Calculated properties

formula  symmetry  method  alloy formation enthalpy from the I-42m parent compounds K₂CdGeSe₄ and K₂CdGeS₄ [meV atom⁻¹]
K₂CdGeSe₂S₂  C2, monoclinic  PBEsol  4.863